{"compound": "cubic gallium arsenide", "system": "zinc–boron defect pair (Zn_Ga–B_Ga), charge -1, Cs symmetry, local vibrational mode: the 3rd highest of 3", "method": "r2SCAN", "wave number within the harmonic approximation [cm-1]": 477, "harmonic frequency calculated in the 64-atom host supercell with one k-point [cm-1]": 467, "harmonic local-mode frequency with boron-10 substituted for the defect's boron-11 atom [cm-1]": 498}
{"compound": "non-crystalline In–Ga–Zn oxide with [In]:[Ga]:[Zn] = 2:3:1", "system": "H atom (neighbours Ga at 1.65 Å (which has 4 O), Zn at 1.72 Å (3 O); nearest O at 2.53 and 2.58 Å) at an O vacancy with one H 2.0 Å away (charge -1; as H on metal; the missing O was bonded to 1 In and 2 Ga; the metals nearest to the vacant site are In at 1.5 Å, Ga at 2.0 Å, Ga at 2.6 Å, Zn at 3.3 Å and Ga at 3.4 Å)", "method": "r2SCAN", "remark": "such values missed their lab check, which had only other elements; a learned potential made the glass; it may ionize in a larger cell; metals trap two of the electrons, and in HSE06 such forms are almost never as stable as charge +1", "quadrupolar coupling C_Q(²H) [MHz]": 0.084, "electric-field-gradient (EFG) asymmetry η": 0.15}
{"compound": "C-type scandia", "system": "strontium dopant on a scandium site (Sr_Sc), on the 8a site with 6 O neighbours at a mean 2.12 Å, in the growth that favours it most, with chemical potentials relative to the elements of -5.11 eV for Sr and -8.01 eV for Sc", "method": "r2SCAN with HSE06 band edges + a polaron self-interaction correction", "remark": "a lower state may be missing; not checked against measurements", "formation energy at the VBM for charge state 0 [eV]": 2.62}
{"compound": "CH3O adsorbed on Mo(110) precovered with 8.0 O per nm²", "system": "1.12 nm² cell", "method": "optB88-vdW//rev-vdW-DF2", "remark": "the same calculation in rev-vdW-DF2 missed its lab check on clean surfaces", "ΔEf (vs. CH4(g), H2O(g), H2(g)) [eV]": -0.64, "adsorption energy penalty vs. the clean surface (positive = weaker binding) [eV]": 0.00}
{"compound": "amorphous In-Ga-Zn oxide (In:Ga:Zn = 1:2:1)", "system": "18 Zn atoms, defect-free, quenched sample 8", "method": "HSE06 on r2SCAN geometries", "remark": "such values missed their lab check; a learned potential made the glass", "site-averaged absolute value of C_Q for ⁶⁷Zn (all Zn sites) [MHz]": 27.0, "mean absolute ⁶⁷Zn C_Q of the 14 ZnO4 sites [MHz]": 26.6, "mean absolute ⁶⁷Zn C_Q of the 3 ZnO5 sites [MHz]": 20.0}
{"compound": "gaseous Te(NHMe)(NEtMe)⁺", "system": "doublet, cation of: (ethylmethylamido)(methylamido)tellurium", "method": "ωB97X-D3(BJ)", "remark": "the ion is at best metastable", "charge on the Te atom from Hirshfeld population analysis (HPA) [e]": 0.56, "Hirshfeld group charge of NHMe [e]": 0.08, "Hirshfeld fragment charge q(NEtMe) [e]": 0.36, "Hirshfeld spin population ρ_spin(Te)": 0.41, "Hirshfeld-partitioned spin population on N(H)CH3": 0.03, "Hirshfeld spin population of the ethylmethylamido group": 0.56}
{"compound": "a single Fe adatom on bare WC(0001), ending in W", "system": "unreacted with the surface", "method": "r2SCAN+rVV10", "remark": "this method missed its lab check", "adatom adsorption energy vs. free atom, sign chosen so that positive means bound [eV]": 4.31}
{"compound": "amorphous InZnO_x (In/Zn = 1/2)", "system": "O atom (bonded to 1 In and 3 Zn; 2.74 Å from the defect) at an O vacancy (charge +2; the missing O was bonded to 2 In and 2 Zn; nearest metals In at 2.2 Å, Zn at 2.2 Å, In at 2.3 Å, Zn at 2.8 Å and Zn at 3.4 Å)", "method": "r2SCAN", "remark": "not checked against measurements; a learned potential made the glass; without the cell's charged background, about 0.2 eV higher per unit of positive charge; with the core hole its sign may differ", "ΔEB(O 1s, initial state) with respect to the pristine-film O average [eV]": 0.22, "initial-state O 1s core-level shift (CLS) from the same atom's binding energy in the pristine structure [eV]": 0.27}
{"compound": "hydroxylated (0001) surface of wurtzite ZnO with 5.6 bridging OH groups per nm²", "system": "surface O atom (bonded to H and 2 Zn; accepting an H bond from O; 0.2 Å above the adsorbate-free surface's top heavy atom) beside intact adsorbed H2O, coverage 0.92 per nm²", "method": "r2SCAN on r2SCAN+rVV10 geometries", "remark": "the slab has an unscreened polarization field; a bond of the surface opens", "ground-state QTAIM charge of O [e]": -1.29, "final-state partial charge on O from Bader analysis, including the charge of the core hole [e]": -0.81}
{"compound": "atomic Br adsorbed on Al-terminated γ-TiAl(110) precovered with 7.3 Br per nm²", "system": "1.37 nm² cell", "method": "rev-vdW-DF2", "remark": "the surface itself rearranges; an adsorbed state may be short-lived; the layer has a lower arrangement that the search missed; may include a further rebuilding of the surface", "minimum bond length from adsorbed-species bromine to surface aluminum [Å]": 2.32}
{"compound": "O-doped InAlP2 (P4̅m2), 6.25% O_P, 1.4×10²¹ cm⁻³", "system": "ordered alloy, periodic array of neutral dopants, at the undoped r2SCAN lattice, no spin-orbit coupling", "method": "r2SCAN", "remark": "not checked against measurements", "magnetic moment per impurity atom [μ_B]": 1, "local magnetic moment of O [μ_B]": 0.08, "local magnetic moment on the neighbors of O [μ_B]": 0.24}
{"compound": "4H-silicon carbide", "space_group": "P6_3mc", "system": "vanadium dopant on a silicon site neighboring a magnesium dopant on a silicon site, 4H polytype, charge 0, Cs symmetry, local vibrational mode: the 2nd highest of 3, mostly of atoms other than the defect's Mg, in a phonon gap", "method": "r2SCAN", "remark": "its lab check passed, but had no case like this; a nearby empty level may soften the modes too much", "harmonic wavenumber shift Δν̃ of the ²⁶Mg-labelled defect relative to the ²⁴Mg defect [cm-1]": -0.9, "harmonic wavenumber shift on replacing ¹²C with ¹³C at a neighboring site 2.08 Å from the defect Mg atom [cm-1]": -14.7}
{"compound": "Si–O scission in SiO2 by F⁻(aq) with NH4⁺(aq) (cluster model: Si(OSiH3)3-OH)", "system": "3 further explicit waters, etchant at 1 mol/L, its parts already together, associative path", "method": "PBE0-D3(BJ)/SMD//B3LYP-D4", "remark": "this method missed its lab check; the change with temperature is unreliable", "log10 of the Eyring rate constant per bond (s⁻¹) at 80 °C and 1 M preassociated etchant": 1.7}
{"compound": "MgF2 (110) surface", "system": "ligand transfer F* + BCl3 → Cl* + BFCl2, which hands Cl to a top Mg atom (originally bonded to 5 F; already with 1 Cl in place of as many F), 1.58 nm² cell", "method": "ωB97M-V//r2SCAN+rVV10", "remark": "not checked against measurements", "ΔE_ads before reaction (negative if bound) [eV]": -1.09, "energy change from the separated reactants to the products as adsorbed, desorption not included [eV]": -0.40}
{"compound": "zincblende gallium phosphide", "space_group": "F-43m", "system": "silicon dopant on a phosphorus site (Si_P), charge 0, spin 1/2, about Cs symmetry, nucleus: P with 4 Ga at 2.36 to 2.37 Å, 3.88 Å from the atom with the most spin, mean of 2 alike", "method": "PBEsol on HSE06 geometries", "remark": "probably depends on the cell's size; sensitive to the k-mesh", "N↑ − N↓ in the atom's Voronoi cell [electrons]": 0.037}
{"compound": "dissociation of adsorbed HCOOH into adsorbed HCOO and H on Ir(111) at an EtCp precoverage of 1.2 nm⁻²", "system": "1.61 nm² cell", "method": "rev-vdW-DF2", "remark": "not checked against measurements", "reaction energy with each species adsorbed separately [eV]": -0.62}